{"compound": "LaYGa2", "space_group": "Amm2", "method": "r2SCAN", "plasma frequency ω_p [eV]": 2.28, "RMS Fermi velocity [×10⁵ m/s]": 2.92, "electrical resistivity times electron MFP [×10⁻¹⁶ Ω m²]": 29.3, "minimum unscreened plasma frequency [eV]": 2.10, "maximum plasma frequency [eV]": 2.43, "ρλ product along the best axis [×10⁻¹⁶ Ω m²]": 28.2}
{"compound": "MgNi2Ga2", "space_group": "P4/mbm", "method": "r2SCAN", "plasma frequency ω_p [eV]": 4.83, "RMS Fermi velocity [×10⁵ m/s]": 6.35, "electrical resistivity times electron MFP [×10⁻¹⁶ Ω m²]": 13.9, "minimum unscreened plasma frequency [eV]": 4.75, "maximum plasma frequency [eV]": 4.88, "ρλ product along the best axis [×10⁻¹⁶ Ω m²]": 12.9}
{"compound": "Ti5NbMn6", "space_group": "Immm", "method": "r2SCAN", "plasma frequency ω_p [eV]": 4.83, "RMS Fermi velocity [×10⁵ m/s]": 4.02, "electrical resistivity times electron MFP [×10⁻¹⁶ Ω m²]": 9.29, "minimum unscreened plasma frequency [eV]": 4.53, "maximum plasma frequency [eV]": 5.25, "ρλ product along the best axis [×10⁻¹⁶ Ω m²]": 7.64}
{"compound": "NbBS", "space_group": "P-3m1", "method": "r2SCAN+rVV10", "plasma frequency ω_p [eV]": 2.79, "RMS Fermi velocity [×10⁵ m/s]": 4.48, "electrical resistivity times electron MFP [×10⁻¹⁶ Ω m²]": 34.0, "minimum unscreened plasma frequency [eV]": 0.67, "maximum plasma frequency [eV]": 3.39, "ρλ product along the best axis [×10⁻¹⁶ Ω m²]": 23.1}
{"compound": "Pt3Zn10", "space_group": "Cm", "method": "r2SCAN", "plasma frequency ω_p [eV]": 3.76, "RMS Fermi velocity [×10⁵ m/s]": 5.78, "electrical resistivity times electron MFP [×10⁻¹⁶ Ω m²]": 21.8, "minimum unscreened plasma frequency [eV]": 3.46, "maximum plasma frequency [eV]": 4.24, "ρλ product along the best axis [×10⁻¹⁶ Ω m²]": 17.8}
{"compound": "CaFe2Si2B", "space_group": "P4/mmm", "method": "r2SCAN", "plasma frequency ω_p [eV]": 2.88, "RMS Fermi velocity [×10⁵ m/s]": 3.70, "electrical resistivity times electron MFP [×10⁻¹⁶ Ω m²]": 24.0, "minimum unscreened plasma frequency [eV]": 1.49, "maximum plasma frequency [eV]": 3.37, "ρλ product along the best axis [×10⁻¹⁶ Ω m²]": 17.8}
{"compound": "Sc9Ga3O2", "space_group": "P-3m1", "method": "r2SCAN", "plasma frequency ω_p [eV]": 2.18, "RMS Fermi velocity [×10⁵ m/s]": 2.57, "electrical resistivity times electron MFP [×10⁻¹⁶ Ω m²]": 28.1, "minimum unscreened plasma frequency [eV]": 1.87, "maximum plasma frequency [eV]": 2.32, "ρλ product along the best axis [×10⁻¹⁶ Ω m²]": 24.0}
{"compound": "HfAuB", "space_group": "Cmcm", "method": "r2SCAN", "plasma frequency ω_p [eV]": 4.40, "RMS Fermi velocity [×10⁵ m/s]": 6.90, "electrical resistivity times electron MFP [×10⁻¹⁶ Ω m²]": 18.3, "minimum unscreened plasma frequency [eV]": 2.21, "maximum plasma frequency [eV]": 5.44, "ρλ product along the best axis [×10⁻¹⁶ Ω m²]": 11.7}